Calculated properties

According to r2SCAN+rVV10, Bi2Ge3Se6 (R3m) has a phonon free energy Fph(50 K) of 19 meV atom⁻¹, a phonon free energy Fph(100 K) of 12 meV atom⁻¹, a phonon free energy Fph(200 K) of -16 meV atom⁻¹, a phonon free energy Fph(298 K) of -55 meV atom⁻¹, a phonon free energy Fph(600 K) of -222 meV atom⁻¹ and a phonon free energy Fph(1000 K) of -502 meV atom⁻¹.
According to r2SCAN, CuHg2BS4 (I-4) has a phonon free energy Fph(50 K) of 42 meV atom⁻¹, a phonon free energy Fph(100 K) of 37 meV atom⁻¹, a phonon free energy Fph(200 K) of 17 meV atom⁻¹, a phonon free energy Fph(298 K) of -12 meV atom⁻¹, a phonon free energy Fph(600 K) of -142 meV atom⁻¹ and a phonon free energy Fph(1000 K) of -373 meV atom⁻¹.
According to r2SCAN, ZnVO3F (P21/m) has a phonon free energy Fph(50 K) of 67 meV atom⁻¹, a phonon free energy Fph(100 K) of 65 meV atom⁻¹, a phonon free energy Fph(200 K) of 55 meV atom⁻¹, a phonon free energy Fph(298 K) of 38 meV atom⁻¹, a phonon free energy Fph(600 K) of -51 meV atom⁻¹ and a phonon free energy Fph(1000 K) of -225 meV atom⁻¹.
According to r2SCAN+rVV10, Ni2P2Se3S3 (P1) has a phonon free energy Fph(50 K) of 43 meV atom⁻¹, a phonon free energy Fph(100 K) of 40 meV atom⁻¹, a phonon free energy Fph(200 K) of 24 meV atom⁻¹, a phonon free energy Fph(298 K) of -1 meV atom⁻¹, a phonon free energy Fph(600 K) of -118 meV atom⁻¹ and a phonon free energy Fph(1000 K) of -332 meV atom⁻¹.
At the r2SCAN+U level, SrMo3O6(PO4)2 (P21/m) shows a phonon free energy Fph(50 K) of 83 meV atom⁻¹, a phonon free energy Fph(100 K) of 82 meV atom⁻¹, a phonon free energy Fph(200 K) of 72 meV atom⁻¹, a phonon free energy Fph(298 K) of 57 meV atom⁻¹, a phonon free energy Fph(600 K) of -25 meV atom⁻¹ and a phonon free energy Fph(1000 K) of -186 meV atom⁻¹.
At the r2SCAN+U level, Ba3MnSn2O9 (P-3m1) shows a phonon free energy Fph(50 K) of 55 meV atom⁻¹, a phonon free energy Fph(100 K) of 53 meV atom⁻¹, a phonon free energy Fph(200 K) of 43 meV atom⁻¹, a phonon free energy Fph(298 K) of 24 meV atom⁻¹, a phonon free energy Fph(600 K) of -74 meV atom⁻¹ and a phonon free energy Fph(1000 K) of -259 meV atom⁻¹.
At the r2SCAN+rVV10 level, In3TeSe3 (R-3) shows a phonon free energy Fph(50 K) of 20 meV atom⁻¹, a phonon free energy Fph(100 K) of 13 meV atom⁻¹, a phonon free energy Fph(200 K) of -16 meV atom⁻¹, a phonon free energy Fph(298 K) of -55 meV atom⁻¹, a phonon free energy Fph(600 K) of -222 meV atom⁻¹ and a phonon free energy Fph(1000 K) of -503 meV atom⁻¹.
According to r2SCAN, Nb3Al2C (P4132) has a phonon free energy Fph(50 K) of 54 meV atom⁻¹, a phonon free energy Fph(100 K) of 52 meV atom⁻¹, a phonon free energy Fph(200 K) of 43 meV atom⁻¹, a phonon free energy Fph(298 K) of 24 meV atom⁻¹, a phonon free energy Fph(600 K) of -72 meV atom⁻¹ and a phonon free energy Fph(1000 K) of -256 meV atom⁻¹.
At the r2SCAN level, CsCdP3O9 (Pnma) shows a phonon free energy Fph(50 K) of 88 meV atom⁻¹, a phonon free energy Fph(100 K) of 86 meV atom⁻¹, a phonon free energy Fph(200 K) of 74 meV atom⁻¹, a phonon free energy Fph(298 K) of 56 meV atom⁻¹, a phonon free energy Fph(600 K) of -32 meV atom⁻¹ and a phonon free energy Fph(1000 K) of -199 meV atom⁻¹.
At the r2SCAN+rVV10 level, Mg3SnTe4 (P2/c) shows a phonon free energy Fph(50 K) of 20 meV atom⁻¹, a phonon free energy Fph(100 K) of 14 meV atom⁻¹, a phonon free energy Fph(200 K) of -13 meV atom⁻¹, a phonon free energy Fph(298 K) of -52 meV atom⁻¹, a phonon free energy Fph(600 K) of -215 meV atom⁻¹ and a phonon free energy Fph(1000 K) of -491 meV atom⁻¹.
According to r2SCAN+rVV10, Ba6AsP3 (R3) has a phonon free energy Fph(50 K) of 19 meV atom⁻¹, a phonon free energy Fph(100 K) of 11 meV atom⁻¹, a phonon free energy Fph(200 K) of -19 meV atom⁻¹, a phonon free energy Fph(298 K) of -61 meV atom⁻¹, a phonon free energy Fph(600 K) of -232 meV atom⁻¹ and a phonon free energy Fph(1000 K) of -520 meV atom⁻¹.
According to r2SCAN+rVV10, AgCN4H4 (P-1) has a phonon free energy Fph(50 K) of 192 meV atom⁻¹, a phonon free energy Fph(100 K) of 190 meV atom⁻¹, a phonon free energy Fph(200 K) of 181 meV atom⁻¹, a phonon free energy Fph(298 K) of 167 meV atom⁻¹, a phonon free energy Fph(600 K) of 102 meV atom⁻¹ and a phonon free energy Fph(1000 K) of -23 meV atom⁻¹.
At the r2SCAN level, GaCrV3Se8 (R3m) shows a phonon free energy Fph(50 K) of 32 meV atom⁻¹, a phonon free energy Fph(100 K) of 29 meV atom⁻¹, a phonon free energy Fph(200 K) of 11 meV atom⁻¹, a phonon free energy Fph(298 K) of -18 meV atom⁻¹, a phonon free energy Fph(600 K) of -149 meV atom⁻¹ and a phonon free energy Fph(1000 K) of -382 meV atom⁻¹.
At the r2SCAN+rVV10 level, BiScSe3 (R3m) shows a phonon free energy Fph(50 K) of 24 meV atom⁻¹, a phonon free energy Fph(100 K) of 18 meV atom⁻¹, a phonon free energy Fph(200 K) of -6 meV atom⁻¹, a phonon free energy Fph(298 K) of -42 meV atom⁻¹, a phonon free energy Fph(600 K) of -195 meV atom⁻¹ and a phonon free energy Fph(1000 K) of -457 meV atom⁻¹.
According to r2SCAN, BaCaGa4O8 (Imm2) has a phonon free energy Fph(50 K) of 64 meV atom⁻¹, a phonon free energy Fph(100 K) of 62 meV atom⁻¹, a phonon free energy Fph(200 K) of 51 meV atom⁻¹, a phonon free energy Fph(298 K) of 33 meV atom⁻¹, a phonon free energy Fph(600 K) of -61 meV atom⁻¹ and a phonon free energy Fph(1000 K) of -240 meV atom⁻¹.
At the r2SCAN level, YAl3N4 (Cm) shows a phonon free energy Fph(50 K) of 84 meV atom⁻¹, a phonon free energy Fph(100 K) of 83 meV atom⁻¹, a phonon free energy Fph(200 K) of 78 meV atom⁻¹, a phonon free energy Fph(298 K) of 67 meV atom⁻¹, a phonon free energy Fph(600 K) of 1 meV atom⁻¹ and a phonon free energy Fph(1000 K) of -140 meV atom⁻¹.